Compound  Theory  Remark  Result
isolated Ag adatom on monolayer WSe2 under 3% biaxial tensile strain  HSE06//r2SCAN+rVV10  the same calculation in r2SCAN+rVV10 missed its lab check on barriers  Ed (hopping, easiest direction) 0.048 eV
reaction 4 TiCpCl3(g) + SiHCl3(g) + H2(g) → TiSi(s) + 3 TiCl4(g) + 10 C2H2(g) + 3 HCl(g)  optB88-vdW//rev-vdW-DF2  this method missed its lab check, putting depositions too far uphill  electronic energy of reaction 26.42 eV; free energy change of the reaction at 200 °C, 1 bar of each gas 17.57 eV; free energy change of the reaction at 300 °C, 1 bar of each gas 15.94 eV; free energy change of the reaction at 400 °C, 1 bar of each gas 14.31 eV